Simulation summary

Task: estimate the DFT-HSE06 result for a Fe₄GaAl₅(1 1 0) slab [#123] (4.1 Å slab).
Answer: theoretical VBM–CBM gap 0.0 eV

Q: What does DFT-HSE06 give for a (11-20) film of ScCuO2 (about 10 Å thick)?
A: The theoretical VBM–CBM gap is 3.5 eV.

Task: estimate the HSE12 result for a Ti₂CuAl₄(112̄0) slab [#160] (4.2 Å slab).
Answer: theoretical VBM–CBM gap 0.0 eV

Task: estimate the HSE12 result for ScMnCo₂C [#123].
Answer: theoretical VBM–CBM gap 0.0 eV

Q: What does DFT-HSE06 give for a BaPdCl₄(0 1 0) slab [#60] (6.2 Å slab)?
A: The theoretical VBM–CBM gap is 3.2 eV.

Q: What does r2SCAN+D3(BJ)-ATM give for the (1 0 0) surface plane of titanium monosulphide (TiS) [#109] (11.2 Å slab) (remark: doubtful: the gap is so narrow that the bands may be crossed or inverted)?
A: The theoretical VBM–CBM gap is 0.1 eV.

Task: estimate the DFT-HSE06 result for a HfNb₂P(0 1 0) slab [#63] (4.9 Å slab).
Answer: theoretical VBM–CBM gap 0.0 eV

Task: estimate the DFT-r2SCAN result for an AgSn₅(0 1 0) slab [#65] (7.3 Å slab).
Answer: theoretical VBM–CBM gap 0.0 eV

Q: What does DFT-HSE06 give for Na₂InRhSe₄ [#10]?
A: The theoretical VBM–CBM gap is 1.2 eV.

Task: estimate the DFT-HSE06 result for a Zn₅S₂SeTe₂(1 0 0) slab [#119] (6.1 Å slab).
Answer: theoretical VBM–CBM gap 2.1 eV

Task: estimate the r2SCAN+D4 result for the (100) surface of MgCdS2 [P-4m2] (10.2 Å film).
Answer: theoretical VBM–CBM gap 2.6 eV

Q: What does DFT-HSE06 give for a Sc₂MoMn(1 1 0) slab [#99] (4.3 Å slab)?
A: The theoretical VBM–CBM gap is 0.0 eV.

Q: What does DFT-HSE06 give for the (110) surface of Ti3Ni2 [P4/mmm] (8.4 Å film)?
A: The theoretical VBM–CBM gap is 0.0 eV.

Task: estimate the BEEF-vdW result for the (010) surface of Ba3LaO4 [C2/m] (5.7 Å film).
Answer: theoretical VBM–CBM gap 0.0 eV

Task: estimate the DFT-r2SCAN result for a Sr₂MnO₃Cl(1 0 0) slab [#129] (3.9 Å slab).
Answer: theoretical VBM–CBM gap 0.2 eV

Q: What does LDA+U give for TlInCuCl₂Br₂ [#63]?
A: The theoretical VBM–CBM gap is 0.0 eV.